Crystal; Space group; Theory; ⟨d⟩ from the Zr site to its 4 NNs [angstrom]
zirconium silicate; P2_1, #4; PBE; 2.037